Calculated properties

Crystal; Space group; Case; Theory; EA [eV]
Na2AgCl3; I4/mmm; (110) surface, 11.1 Å film; N12-SX; 2.39
NaAlPo₂; I4/mcm; (101)-oriented surface, 10.7 Å thick film; r2SCAN; 3.29
calcium peroxide; Immm; (001)-oriented surface, 13.7 Å thick film; HSE06; 0.77
cadmium germanium nitride; Pna2₁; (010)-oriented surface, 10.3 Å thick film; PBEsol; 4.82
sodium aurate; Cmcm; (100)-oriented surface, 9.0 Å thick film; r2SCAN; 3.84
PtGeS; Pca21; (010) surface, 11.8 Å film; r2SCAN; 4.48
InBN₂; I4̄2d; (110)-oriented surface, 4.8 Å thick film; r2SCAN; 4.14
K₂LiScCl₆; I4/m; (100)-oriented surface, 13.8 Å thick film; PBEsol; 3.68
InGeTe3; R-3; sheet, 2 layers; HSEsol; 4.33
Ge₂O₃; -; 2D sheet; optB88-vdW; 2.55
Ba₂GeNAs; P2₁/m; (010)-oriented surface, 4.2 Å thick film; optPBE-vdW; 2.60
NaNpCO5; Pmn21; (100) surface, 12.2 Å film; HSEsol; 2.98